DFT results

compound; space group; system; functional; remark; result
Tl2HgSiSe4; I-42m, No. 121; Si_Hg (q = 0), 32-atom cell, chemical potentials of the pure elements; BEEF-vdW; doubtful: it includes the strain energy of another functional's geometry; formation energy 0.56 eV
TaNi5; F-43m, No. 216; V_Ni (q = 0) (16-fold site), supercell size: 24 atoms, chemical potential limit: Ni-rich; DFT (LDA); doubtful: it includes the strain energy of another functional's geometry; formation energy 2.17 eV
MgZr3Pd12; P4/mmm, No. 123; V_Zr (q = 0) (site 1 of 2), 32-atom supercell; r2SCAN+SOC; -; mean density of states in a window of roughly ±0.4 eV centred on EF 0.679 states/eV per atom
Fe3Pt2Pd; P4/mmm; (101) surface, 10.4 Å film; rev-vdW-DF2; -; WF 4.85 eV